Calculated properties

HfIr₂Ta₃Ti₆ (R3m) | r2SCAN+rVV10 (remark: doubtful: it includes the strain energy of another functional's geometry) | alloy formation enthalpy from the R3̄m parent compounds Ta₂Ti₃Ir and Hf₂Ti₃Ir: 1.274 meV per atom
HfIrTaTi₃ (R3m) | r2SCAN+rVV10 (remark: doubtful: it includes the strain energy of another functional's geometry) | alloy formation enthalpy from the R3̄m parent compounds Ta₂Ti₃Ir and Hf₂Ti₃Ir: -2.333 meV per atom